Computed values

bare anatase-phase TiO2 (101) substrate, surface O atom (bonded to 2 Ti, and to Ga of the adsorbate; level with the adsorbate-free surface's top heavy atom) beside intact adsorbed GaMe3, coverage 0.86 per nm² by r²SCAN+rVV10 => shortest bond length O-Ti 1.86 Å, longest bond length O-Ti 1.90 Å, bond length O-Ga (to the adsorbate) 2.14 Å